Computed values

Task: estimate the DD-r²SCANH result for Cs2RbAlF6 (Fm-3m).
Answer: computed band-gap energy 12.43 eV

Q: What does HSE06 give for tetragonal ordered GeSe₀.₂₅Te₀.₇₅ (P4/mmm)?
A: The computed band-gap energy is 0.35 eV.